r2SCAN predicts that orthorhombic Ag2Mn in Immm, orthorhombic (remark: the magnetic order is undecided) has a net magnetic moment of 1.4 μB per atom.
r2SCAN+rVV10 gives zinc blende InN a net magnetic moment of 0.0 μB per atom.
r2SCAN+rVV10 gives MgSb2Te2Se2 in R-3m a net magnetic moment of 0.0 μB per atom.
r2SCAN+U gives rhombohedral MgNiO2 in R-3m, rhombohedral a net magnetic moment of 0.0 μB per atom.
r2SCAN+U predicts that tetragonal Ag2CuO4 in I4_1/a, tetragonal has a net magnetic moment of 0.0 μB per atom.
r2SCANh gives trigonal HfN6Ti2Zn3 in P31m, trigonal a net magnetic moment of 0.0 μB per atom.
r2SCAN+rVV10 predicts that orthorhombic CsGeMgRbTe4 in I222, orthorhombic has a net magnetic moment of 0.0 μB per atom.
optB86b-vdW predicts that rhombohedral InS2SbSe in R-3m, rhombohedral has a net magnetic moment of 0.0 μB per atom.